r²SCAN gives NaBa4SiS4 in I-4 a crystallographic density Dx of 3.82 g/cm³, a formation energy with respect to competing phases of 47 meV atom⁻¹ and a cohesive energy per atom of 4.48 eV atom⁻¹. r²SCAN gives the Pt7IrSi4 (111) surface in P-43m an adsorption energy of intact CH4 (r²SCAN) of -0.13 eV. HSE06 predicts that CeAl2N3 in Cmc21 has a computed E_gap of 2.16 eV. HSE06 gives RaBaO4 in Pnma a computed smallest valence-to-conduction band separation at the same k-point of 4.58 eV.